Task: estimate the DFT-r2SCAN result for NbO4V (0 1 0) (No. 60) (5.7 Å film).
Answer: valence band maximum below the vacuum level 4.74 eV

Task: estimate the DFT-r2SCAN result for Cu2HfSe4Tl2 (0 1 0) (No. 12) (7.7 Å film).
Answer: valence band maximum below the vacuum level 5.16 eV

Task: estimate the DFT-HSE06 result for an Au dopant on a Cd site (Au_Cd) (site 1 of 4) in ordered Cd0.5Zn0.5S0.75Se0.25 (No. 160) (1 in 12) (remark: doubtful).
Answer: total spin magnetic moment of the cell 0.000 Bohr magnetons and maximum site-projected spin moment 0.042 Bohr magnetons

Task: estimate the PET-OMat-S (machine-learned potential) result for Ba4Si2Te7S (Pm).
Answer: VRH shear modulus G 9.88 GPa, E_Hill 25.87 GPa, highest Gamma-point phonon wavenumber of the calculated cell 453.2 1/cm, energy of mixing ΔE_mix (reference states: Ba2SiS4 and Ba2SiTe4, both in space group Ama2) -14.85 meV atom⁻¹, polycrystalline Poisson's ratio ν (Hill average) 0.309 and polycrystalline longitudinal sound velocity 2.761 km/s

Q: What does r2SCAN+SOC give for Ti substituting for Nb in TaNb2Mo3 (P4/mmm) (1 in 8)?
A: The density of states N(E) averaged over approximately E_F ± 0.4 eV is 0.796 states/eV per atom.

Q: What does r2SCAN+SOC give for a neutral Al vacancy (V_Al) in AlAu3Y4 (No. 25) (32-atom cell)?
A: The density of states N(E) averaged over approximately E_F ± 0.4 eV is 0.736 states/eV per atom.

Q: What does DFT-HSE06 give for the (010) surface of MgRhSi2 (Cmcm) (4.5 Å film)?
A: The vacuum work function is 4.42 eV.

Task: estimate the DFT-r2SCAN result for a (11-20)-oriented film of F2TlV (about 10 Å thick (on the ordered crystal's own axes), with In for the outermost Tl).
Answer: vacuum work function 3.16 eV

Task: estimate the r2SCAN+SOC result for the (001) surface of Pd8Zn2As (Immm) (6.6 Å film).
Answer: vacuum work function 4.94 eV

Q: What does DFT-PBEsol give for CaNbO3 (R3c)?
A: The lowest Γ-point phonon frequency excluding acoustic modes (imaginary reported as negative) is 107.0 1/cm.

Q: What does HISS give for Y4InS2 (P21/m)?
A: The density of states N(E) averaged over approximately E_F ± 0.4 eV is 0.479 states/eV per atom.

Q: What does SCAN+rVV10 give for As2MoTa (No. 164)?
A: The density of states N(E) averaged over approximately E_F ± 0.4 eV is 0.417 states/eV per atom.

Q: What does DFT (LDA) give for an isolated sheet of Bi2Sb4SeTe8 (No. 12) (2 layers)?
A: The valence band maximum below the vacuum level is 5.09 eV.

Q: What does PET-OMat-S (machine-learned potential) give for CuFe4Rh5 (No. 123)?
A: The volume per atom is 13.4 Å3/atom.

Task: estimate the DFT-r2SCAN result for CoSe (No. 166).
Answer: density of states N(E) averaged over approximately E_F ± 0.2 eV 0.905 states/eV per atom and ⟨v_F⟩ 3.215 10⁵ m/s

Task: estimate the DFT-HSE06 result for a (001)-oriented film of Au3La3Y2 (about 11 Å thick (on the ordered crystal's own axes), with Gd for the outermost Y).
Answer: density of states N(E) averaged over approximately E_F ± 0.2 eV 0.810 states/eV per atom, spin polarization near the Fermi level 38.67 % and maximum site-projected spin moment 7.421 Bohr magnetons

Q: What does DFT-HSE06 give for neutral Te on the Se site (Te_Se) (next to 6 Pb) in Pb3Se2SnTe2 (No. 160) (32-atom cell)?
A: The computed largest energy gap near the Fermi level is 0.676 eV and the computed E_gap (HOMO-LUMO) is 0.676 eV.

Q: What does r2SCAN+D3(BJ)-ATM give for Zn substituting for Al (site 2 of 2) in In2AlP3 (Pm) (1 in 4)?
A: The substitution energy is 1.56 eV.

Task: estimate the DFT-HSE06 result for the (110) surface of Ta3NbMo2 (P4/mmm) (4.5 Å film).
Answer: vacuum work function 4.57 eV

Task: estimate the AM05+U result for a neutral O vacancy (V_O) in FeIO6Sr (No. 149) (27-atom cell) (remark: not the ground state).
Answer: computed largest energy gap near the Fermi level 1.541 eV and computed E_gap (HOMO-LUMO) 1.541 eV

Q: What does DFT-HSE06 give for Co3Si (1 0 1) (No. 140) (6.0 Å film)?
A: The computed band gap is 0.00 eV.
Measurements on bulk Co3Si (phase not stated) find a band gap of 0 eV (metallic, no gap).

Task: estimate the HSE06+BSE result for La2VAsO8 (I-4m2) (remark: doubtful).
Answer: E_b^exc of the direct-exciton ground state 1.647 eV and E_X (lowest bright state) 4.019 eV

Task: estimate the r2SCAN+D3(BJ) result for a sheet of Ta2Te3 (C2/m) (1 layer).
Answer: cleaving energy 0.44 J m-2

Task: estimate the DFT-HSE06 result for ordered InP0.4As0.4Sb0.2 (0 1 0) (No. 8) (8.6 Å film).
Answer: average nearest-neighbor distance 2.581 Å, film thickness (nucleus to nucleus) 7.501 Å and separation of the closest pair of atoms 2.517 Å

Task: estimate the rVV10 result for a Cd dopant on a Bi site (Cd_Bi) (next to 3 Bi) in sulphotsumoite (Bi3STe2) (1 in 18) (remark: doubtful: the moment doesn't fit the electron count, so bands are partly filled on this k-mesh).
Answer: total spin magnetic moment of the cell 0.636 Bohr magnetons and maximum site-projected spin moment 0.061 Bohr magnetons

Q: What does DFT-PBEsol give for a Sb dopant on a Ta site (Sb_Ta) in L21 AlCo2Ta (1 in 8)?
A: The density of states N(E) averaged over approximately E_F ± 0.4 eV is 0.644 states/eV per atom, the spin polarization near the Fermi level is -10.68 %, the total spin magnetic moment of the cell is 13.87 Bohr magnetons and the maximum site-projected spin moment is 0.969 Bohr magnetons.

Task: estimate the DFT-HSE06 result for an Ir dopant on a Pt site (Ir_Pt) (next to 6 Pt and 6 Rh) in Pt7Rh5 (No. 12) (1 in 21).
Answer: substitution energy 0.03 eV

Q: What does DFT-PBEsol give for the (100) surface of Ti2Ru (I4/mmm) (6.1 Å film)?
A: The density of states N(E) averaged over approximately E_F ± 0.2 eV is 1.330 states/eV per atom.

Q: What does optB86b-vdW give for KMo3Te3 (No. 176)?
A: The computed band gap is 0.00 eV.

Q: What does r2SCAN+D3(BJ) give for an I dopant on a Br site (I_Br) in Br3RhTe6 (No. 167) (1 in 12)?
A: The cell length a is 14.85 Å, the unit-cell parameter c is 9.831 Å, the avg. dopant–NN distance (2 neighbors) is 3.068 Å and the change in average atomic volume is 0.975 %.

Task: estimate the BLYP result for ordered Cs1.5Rb0.5CdPb (No. 6).
Answer: computed largest energy gap near the Fermi level 0.311 eV and computed E_gap (HOMO-LUMO) 0.311 eV

Task: estimate the MACE-MPA-0 (machine-learned potential) result for In2ScY2 (No. 127).
Answer: c44 42.79 GPa, polycrystalline Poisson's ratio ν (Hill average) 0.285, polycrystalline longitudinal sound velocity 4.091 km/s, v_t (polycrystal) 2.243 km/s and elastic-constant Debye temperature T_D 246.1 K